DFT-PBEsol predicts that BaMgAg2Te2F2 [P4mm, tetragonal] (remark: without LO-TO splitting) has a top zone-centre optical mode of 266 cm⁻¹.

EAM (force field) predicts that Co3Ni5 [P2/m] has a G_H of 76.59 GPa, an E_VRH of 201.1 GPa, a ν_H of 0.313, a polycrystalline longitudinal elastic wave velocity v_l of 5.629 km s⁻¹, a polycrystalline shear wave velocity of 2.937 km s⁻¹ and a Debye temperature (elastic) of 440.0 K.

DFT-r2SCAN gives CsLi2BiBr6 [R-3, rhombohedral] an E_form of -1.6 eV/atom.

optB86b-vdW predicts that RuCuAl2 [R3m] (on the lattice of AgCuAl2) has a DOS within ~0.2 eV of E_F of 0.525 states/eV per atom.